Simulation summary

| Formula | Space group | Theory | Calculated minimum direct energy gap [eV] | Hole conductivity effective mass (directional harmonic mean) [m_e] |
|---|---|---|---|---|
| Cs<sub>2</sub>PdTe<sub>2</sub> | Immm | DFT-HSE06 | 2.197 | 0.636 |